r2SCAN meta-GGA run on tetragonal Ni3PtGe4 [P4/mmm] finished: mean density of states in a window of roughly ±0.2 eV centred on EF = 0.503 states/eV per atom
DFT (PBE) run on Mo [Im-3m] finished: mean density of states in a window of roughly ±0.2 eV centred on EF = 0.624 states/eV per atom, average Fermi velocity = 7.852 10⁵ m/s
DFT-LDA run on orthorhombic NbTa2Si6 [C222] finished: mean density of states in a window of roughly ±0.2 eV centred on EF = 0.349 states/eV per atom
DFT (PBE) run on rhombohedral TiPbN2 [R-3m], pressure: 4 GPa finished: mean density of states in a window of roughly ±0.2 eV centred on EF = 0.150 states/eV per atom, average Fermi velocity = 2.998 10⁵ m/s
DFT-LDA run on Ag3Sb [Pmm2] finished: mean density of states in a window of roughly ±0.2 eV centred on EF = 0.278 states/eV per atom, average Fermi velocity = 9.337 10⁵ m/s
DFT (PBEsol) run on tetragonal NiMn3N [P4/mmm], under uniaxial strain of -1% in the [110] direction finished: mean density of states in a window of roughly ±0.2 eV centred on EF = 0.943 states/eV per atom, DOS spin polarization near EF = 47.40 %, maximum site-projected spin moment = 2.721 Bohr magnetons, E(ε) − E(0) = 1.188 meV per atom
WC run on NbP [Pnma] finished: mean density of states in a window of roughly ±0.2 eV centred on EF = 0.386 states/eV per atom
PBEsol+SOC run on cubic RhRu3 [Pm-3m], (110) biaxial strain, ε = +2% finished: mean density of states in a window of roughly ±0.2 eV centred on EF = 1.001 states/eV per atom, average Fermi velocity = 5.893 10⁵ m/s
PBE+rVV10L run on CdInTeSe [P4/mmm] finished: mean density of states in a window of roughly ±0.2 eV centred on EF = 0.220 states/eV per atom, average Fermi velocity = 11.50 10⁵ m/s
LAK run on monoclinic IrTiSi2 [P2_1/m] finished: mean density of states in a window of roughly ±0.2 eV centred on EF = 0.455 states/eV per atom
DFT (PBEsol) run on tetragonal TiZrN2 [P4/mmm], (110) biaxial strain, ε = +1% finished: mean density of states in a window of roughly ±0.2 eV centred on EF = 0.415 states/eV per atom, average Fermi velocity = 7.330 10⁵ m/s, E(ε) − E(0) = 4.186 meV per atom, average in-plane stress (σxx + σyy)/2 (tensile > 0) = 6.333 GPa
SCAN run on tetragonal BiTaK2O6 [P4/mmm] finished: mean density of states in a window of roughly ±0.2 eV centred on EF = 0.215 states/eV per atom
DFT (PBEsol) run on monoclinic SnIn5 [C2/m], (010) biaxial strain, ε = +0.75% finished: mean density of states in a window of roughly ±0.2 eV centred on EF = 0.475 states/eV per atom, E(ε) − E(0) = 0.475 meV per atom, average in-plane stress (σxx + σyy)/2 (tensile > 0) = 0.352 GPa
DFT (PBEsol) run on cubic NiCoFe2 [Fm-3m], pressure: 3 GPa finished: mean density of states in a window of roughly ±0.2 eV centred on EF = 1.450 states/eV per atom, average Fermi velocity = 2.001 10⁵ m/s, DOS spin polarization near EF = -79.61 %, maximum site-projected spin moment = 2.667 Bohr magnetons
DFT (PBE) run on Re2SSe3, sheet finished: mean density of states in a window of roughly ±0.2 eV centred on EF = 0.235 states/eV per atom
r2SCAN meta-GGA run on MoReS4 [P-6m2] finished: mean density of states in a window of roughly ±0.2 eV centred on EF = 0.562 states/eV per atom
DFT (PBEsol) run on trigonal Al2CuCGe [P3m1] finished: mean density of states in a window of roughly ±0.2 eV centred on EF = 0.253 states/eV per atom
DFT (PBE) run on B2 CoAl [Pm-3m] finished: mean density of states in a window of roughly ±0.2 eV centred on EF = 0.447 states/eV per atom, average Fermi velocity = 3.081 10⁵ m/s, intraband plasma frequency ωp (isotropic average) = 3.949 eV, ⟨ρλ⟩ (orientational average) = 17.30 10⁻¹⁶ Ω m²
WC run on NaCuH2O2 [C2] (remark: doubtful) finished: mean density of states in a window of roughly ±0.2 eV centred on EF = 0.074 states/eV per atom
DFT (PBEsol) run on hexagonal CoFe2Pd [P-6m2] finished: mean density of states in a window of roughly ±0.2 eV centred on EF = 1.267 states/eV per atom, average Fermi velocity = 2.262 10⁵ m/s, DOS spin polarization near EF = -72.36 %, maximum site-projected spin moment = 2.682 Bohr magnetons
DFT-LDA run on Heusler LiPd2Ge [Fm-3m] finished: mean density of states in a window of roughly ±0.2 eV centred on EF = 0.458 states/eV per atom, average Fermi velocity = 6.966 10⁵ m/s
DFT (PBEsol) run on W4TiN5 [I4/m], at 3 GPa finished: mean density of states in a window of roughly ±0.2 eV centred on EF = 0.477 states/eV per atom
DFT (PBEsol) run on hexagonal WZrN2 [P-6m2] finished: mean density of states in a window of roughly ±0.2 eV centred on EF = 0.388 states/eV per atom, average Fermi velocity = 6.188 10⁵ m/s
PW91 run on PdSi [F-43m] finished: mean density of states in a window of roughly ±0.2 eV centred on EF = 0.446 states/eV per atom, average Fermi velocity = 9.562 10⁵ m/s, relative energy E_rel (reference: P213 structure) = 363.8 meV per atom
LAK run on hexagonal InK2As [P6_3/mmc], in the unit cell of K2NaAs finished: mean density of states in a window of roughly ±0.2 eV centred on EF = 0.390 states/eV per atom
r2SCAN meta-GGA run on monoclinic Si4CSn3 [Pm], under uniaxial strain of +2% in the [010] direction finished: mean density of states in a window of roughly ±0.2 eV centred on EF = 0.147 states/eV per atom, E(ε) − E(0) = 2.883 meV per atom, uniaxial stress σ (positive in tension) = 1.834 GPa
DFT (PBEsol) run on tetragonal VO2 [I4_1/amd], pressure: 3 GPa finished: mean density of states in a window of roughly ±0.2 eV centred on EF = 0.637 states/eV per atom, DOS spin polarization near EF = 95.89 %, maximum site-projected spin moment = 0.945 Bohr magnetons
PBE+U run on Sr2FeVO6 [P4/mmm] finished: mean density of states in a window of roughly ±0.2 eV centred on EF = 0.117 states/eV per atom, DOS spin polarization near EF = 100 %, maximum site-projected spin moment = 3.995 Bohr magnetons
DFT (PBEsol) run on Heusler InAu2Lu, +3% biaxial strain parallel to (001), zero out-of-plane strain finished: mean density of states in a window of roughly ±0.2 eV centred on EF = 0.427 states/eV per atom, average Fermi velocity = 8.891 10⁵ m/s
DFT (PBEsol) run on orthorhombic SnAg6Sb [Pmm2], +3% biaxial strain parallel to (001), zero out-of-plane strain finished: mean density of states in a window of roughly ±0.2 eV centred on EF = 0.259 states/eV per atom, average in-plane stress (σxx + σyy)/2 (tensile > 0) = 5.458 GPa
DFT (PBE) run on CuAu3 [Pm-3m] (remark: doubtful) finished: mean density of states in a window of roughly ±0.2 eV centred on EF = 0.332 states/eV per atom, average Fermi velocity = 9.078 10⁵ m/s
r2SCAN+rVV10 run on monoclinic MnPTe3 [C2/m] finished: mean density of states in a window of roughly ±0.2 eV centred on EF = 0.400 states/eV per atom, maximum site-projected spin moment = 3.324 Bohr magnetons